[TM] intermetallic Ca₂Pd₃AuAl₄ [#115], Na dopant on a Ca site, 1 out of 8 (remark: doubtful: it includes the strain energy of another functional's geometry): substitution energy = 1.5 eV
[DFT (PBEsol)] La₂Zn₃Ge (lanthanum zinc germanide) [#25], Ag dopant on a Zn site (next to 2 Ge and 1 Zn), 1 out of 12: substitution energy = 0.2 eV
[DFT-LDA] Ag₃BiTe₄ (silver bismuth telluride) [#12], S dopant on a Te site (next to 4 Ag and 2 Bi), 1 out of 12 (remark: doubtful: it includes the strain energy of another functional's geometry): substitution energy = -0.5 eV
[DFT (PBEsol)] intermetallic TaPd₇ [#12], Li dopant on a Pd site (next to 8 Pd and 4 Ta), 1 out of 28 (remark: doubtful): substitution energy = 0.4 eV
[r2SCAN meta-GGA] intermetallic Pt₂NiCu₃ [#12], Pd dopant on a Pt site, 1 out of 12: substitution energy = 0.3 eV
[optPBE-vdW] TiPt₄Ni₃Si₈ (titanium platinum nickel silicide) [#6], Co dopant on a Pt site (site 2 of 4), 1 out of 8 (remark: doubtful: it includes the strain energy of another functional's geometry): substitution energy = 0.5 eV
[MACE-MPA-0 (machine-learned potential)] Nb₃Te₄ (niobium telluride) [#176], Cu dopant on a Nb site, 1 out of 12: substitution energy = 1.5 eV
[GAM] Nb3S5 [P1], Ti substituting for Nb (site 3 of 6), 1 in 12 (remark: doubtful: it includes the strain energy of another functional's geometry): substitution energy = -0.2 eV
[DFT (PBEsol)] MgSiO₃ ilmenite, Pd dopant on a Mg site, 1 out of 8: substitution energy = 6.6 eV
[PET-OMat-S (machine-learned potential)] CsRbTe [P4/nmm], Sb substituting for Te, 1 in 8: substitution energy = 2.4 eV
[PBEsol+D3(BJ)] BaMg₂SbBi [#156], P dopant on a Sb site, 1 out of 9 (remark: doubtful: it includes the strain energy of another functional's geometry): substitution energy = -0.2 eV
[PET-OMAD-S (machine-learned potential)] intermetallic RuAg₂Zn₅ [#12], Cu dopant on a Zn site (next to 4 Ru and 8 Zn), 1 out of 20: substitution energy = 0.1 eV
[mBEEF] LiTiP2O7 [P21], Si substituting for P (site 2 of 2), 1 in 8 (remark: doubtful: it includes the strain energy of another functional's geometry): substitution energy = -1.7 eV
[r2SCAN meta-GGA] intermetallic YTi₂Co₃ [#123], Sc dopant on a Ti site, 1 out of 8 (remark: doubtful: the cells may be in different spin or electronic states, so their differences needn't come from the stated change): substitution energy = -2.1 eV
[HSE06 hybrid DFT] InGa₃Al₂N₆ (indium gallium aluminum nitride) [#157], C dopant on a N site (next to 1 Al and 3 Ga), 1 out of 18 (remark: doubtful: it includes the strain energy of another functional's geometry): substitution energy = 4.4 eV
[optPBE-vdW] TiSTe [P2/m], I substituting for Te, 1 in 8 (remark: doubtful: it includes the strain energy of another functional's geometry): substitution energy = -0.6 eV
[r2SCAN+SOC] PdZrWSe₆ (palladium zirconium tungsten selenide), As dopant on a Se site (site 4 of 6) in a sheet, 1 out of 18 (remark: doubtful: it includes the strain energy of another functional's geometry): substitution energy = 0.6 eV
[r2SCAN+SOC] Sc2Ag3 [I4/mmm], Cu substituting for Ag (next to 9 Ag and 5 Sc), 1 in 15 (remark: doubtful: it includes the strain energy of another functional's geometry): substitution energy = 0.2 eV
[r2SCAN meta-GGA] PbO (lead oxide) [#87], Bi dopant on a Pb site, 1 out of 12 (remark: doubtful: it includes the strain energy of another functional's geometry): substitution energy = 1.1 eV
[DFT (PBEsol)] Ti2VMo5 [I4/mmm], Nb substituting for V, 1 in 4: substitution energy = -0.1 eV
[HSE06+D3(BJ)] In₃Te₄ (indium telluride) [#166], Ge dopant on an In site (site 1 of 2), 1 out of 12: substitution energy = 0.8 eV
[DFT (PBEsol)] hexagonal Fe₃Sn, In dopant on a Fe site, 1 out of 18: substitution energy = 1.6 eV
[PET-OMat-S (machine-learned potential)] intermetallic ScZrPd₆ [#123], Ti dopant on a Zr site, 1 out of 4: substitution energy = 0.8 eV
[HSE06 hybrid DFT] intermetallic Ti₅In₂ [#12], Ga dopant on an In site, 1 out of 8: substitution energy = -0.6 eV